Calculations on tetragonal AgZn2GaSe4 (I-42m) with PBEsol, with HSE06's band energies yield a percentage of hole resistivity due to acoustic phonon scattering (rounded to the nearest 5%) of 5 %, a hole momentum relaxation time of 31 fs, a mobility of holes in the c direction for tetragonal, trigonal or hexagonal symmetry of 84 cm² V⁻¹ s⁻¹, a full-matrix-element hole mobility along the axis where it is largest of 84 cm² V⁻¹ s⁻¹, an absolute value of the Seebeck coefficient S at p = 10¹⁸ cm⁻³ (p-type, same model) of 460 μV/K and a hole DOS effective mass from the HSE06 band structure of 0.78 m₀.

Calculations on monoclinic Cs3ErS3 (C2/m) with PBEsol, with HSE06's band energies yield a percentage of hole resistivity due to acoustic phonon scattering (rounded to the nearest 5%) of 0.00 %, a hole momentum relaxation time of 2 fs, a full-matrix-element hole mobility along the axis where it is largest of 1 cm² V⁻¹ s⁻¹, an absolute value of the Seebeck coefficient S at p = 10¹⁸ cm⁻³ (p-type, same model) of 660 μV/K, a hole DOS effective mass from the HSE06 band structure of 4.82 m₀ and a p-type weighted mobility μp(md*/m0)^(3/2) of 8 cm² V⁻¹ s⁻¹.

With PBEsol, with HSE06's band energies, we obtain for chalcopyrite zinc silicon diarsenide (I-42d) a percentage of hole resistivity due to acoustic phonon scattering (rounded to the nearest 5%) of 10 %, a hole momentum relaxation time of 140 fs, a mobility of holes in the c direction for tetragonal, trigonal or hexagonal symmetry of 910 cm² V⁻¹ s⁻¹, a full-matrix-element hole mobility along the axis where it is largest of 910 cm² V⁻¹ s⁻¹, an absolute value of the Seebeck coefficient S at p = 10¹⁸ cm⁻³ (p-type, same model) of 320 μV/K and a hole DOS effective mass from the HSE06 band structure of 0.36 m₀.

Calculations on BaSn3S4 (Pm) with PBEsol, with HSE06's band energies yield a percentage of hole resistivity due to acoustic phonon scattering (rounded to the nearest 5%) of 5 %, a hole momentum relaxation time of 13 fs, a full-matrix-element hole mobility along the axis where it is largest of 65 cm² V⁻¹ s⁻¹, an absolute value of the Seebeck coefficient S at p = 10¹⁸ cm⁻³ (p-type, same model) of 450 μV/K, a hole DOS effective mass from the HSE06 band structure of 0.96 m₀ and a p-type weighted mobility μp(md*/m0)^(3/2) of 40 cm² V⁻¹ s⁻¹.

Calculations on zinc-blende beryllium polonide (F-43m) with PBEsol, with HSE06's band energies yield a percentage of hole resistivity due to acoustic phonon scattering (rounded to the nearest 5%) of 35 %, a hole momentum relaxation time of 160 fs, a full-matrix-element hole mobility along the axis where it is largest of 960 cm² V⁻¹ s⁻¹, an absolute value of the Seebeck coefficient S at p = 10¹⁸ cm⁻³ (p-type, same model) of 340 μV/K, a hole DOS effective mass from the HSE06 band structure of 0.46 m₀ and a p-type weighted mobility μp(md*/m0)^(3/2) of 300 cm² V⁻¹ s⁻¹.

With PBEsol, with HSE06's band energies, we obtain for MgCd2S3 (Cmc21) a percentage of hole resistivity due to acoustic phonon scattering (rounded to the nearest 5%) of 15 %, a hole momentum relaxation time of 16 fs, a full-matrix-element hole mobility along the axis where it is largest of 19 cm² V⁻¹ s⁻¹, an absolute value of the Seebeck coefficient S at p = 10¹⁸ cm⁻³ (p-type, same model) of 550 μV/K, a hole DOS effective mass from the HSE06 band structure of 1.79 m₀ and a p-type weighted mobility μp(md*/m0)^(3/2) of 42 cm² V⁻¹ s⁻¹.

With PBEsol, with HSE06's band energies, we obtain for ilmenite cadmium metastannate (R-3) (carriers: holes) a percentage of hole resistivity due to acoustic phonon scattering (rounded to the nearest 5%) of 10 % and a hole DOS effective mass from the HSE06 band structure of 19.02 m₀.

Calculations on rhombohedral ordered In1.5Al0.5O3 (R3) (carriers: holes) with PBEsol, with HSE06's band energies yield a percentage of hole resistivity due to acoustic phonon scattering (rounded to the nearest 5%) of 10 % and a hole DOS effective mass from the HSE06 band structure of 10.89 m₀.